Crystal; Space group; Case; Method; Remark; Result
CuRh3Y2; #166; Ag dopant on a Cu site, site fraction 1/4; optPBE-vdW; -; D(E) averaged from about 0.4 eV below to about 0.4 eV above EF 0.757 states/eV per atom
As2CoZr6; #157; neutral Zr vacancy defect (13-fold site), 27-atom host supercell; r2SCAN; -; D(E) averaged from about 0.4 eV below to about 0.4 eV above EF 0.855 states/eV per atom
Hf5Cr3Zn4N4; Cm; -; r2SCAN; doubtful: the cells may differ in a second way, such as a distortion that only some of them made, so their differences needn't come from the stated change; enthalpy of formation -0.74 eV/atom
monoclinic yttrium(III) oxide; -; Si dopant on an O site (site 3 of 5), site fraction 1/27; PBEsol; -; "total spin magnetic moment of the cell 2 Bohr magnetons; maximum site-projected spin moment 0.736 Bohr magnetons"
AgCd2InS4; #8; Sb dopant on a Cd site (site 2 of 2), site fraction 1/8; HSE06; -; calculated gap between the highest occupied and lowest unoccupied levels 0.000 eV
IrLiO6Sr3; #167; Pd dopant on an Ir site, site fraction 1/4; PBEsol; -; ΔE_sub 0.93 eV
calcium monoaluminate; #11; P dopant on an O site (site 2 of 4), dopant: P, 12.5%; LDA; -; "calculated max. energy gap near EF 2.025 eV; calculated gap between the highest occupied and lowest unoccupied levels 0.000 eV"
AlCa2GeP; #11; -; LDA; doubtful: it includes the strain energy of another functional's geometry; enthalpy of formation -0.80 eV/atom
YScInN3; P2/m; neutral N interstitial, 24-atom cell, from the pure elements; HSE06; doubtful: it includes the strain energy of another functional's geometry; formation energy 2.53 eV
N2OZr2; #71; vanadium dopant on a Zr site, +3% biaxial strain in the (100) plane (indexed on the ordered cell), 10% V doping; GW (G₀W₀@r2SCAN); -; calculated gap between the highest occupied and lowest unoccupied levels 1.464 eV
Ag3Zn4Al2; C2/m; neutral Ag vacancy (next to 2 Ag, 4 Al and 6 Zn), 36-atom cell; r2SCAN; -; "average outward breathing displacement of the defect's nearest neighbours -0.082 angstrom; maximum host-atom displacement 0.126 angstrom"
Co7Ge6Ti4; #229; Ni dopant on a Ti site, dopant: Ni, 12.5%; HSE06; -; D(E) averaged from about 0.4 eV below to about 0.4 eV above EF 0.243 states/eV per atom
In5PtY3; #189; -; LDA; -; D(E) averaged from about 0.2 eV below to about 0.2 eV above EF 0.302 states/eV per atom
LaAu6; C2/c; neutral La-on-Au antisite (site 2 of 3), 28-atom cell, Au-rich; r2SCAN+SOC; doubtful: it includes the strain energy of another functional's geometry; formation energy 2.36 eV
CsHg2InSe4; #23; -; r2SCAN; -; "calculated max. energy gap near EF 1.858 eV; calculated gap between the highest occupied and lowest unoccupied levels 1.858 eV"
Sr2Ir4SnSb3; P-4m2; neutral Sr vacancy, 30-atom cell; r2SCAN; -; "average outward breathing displacement of the defect's nearest neighbours -0.012 angstrom; maximum host-atom displacement 0.075 angstrom"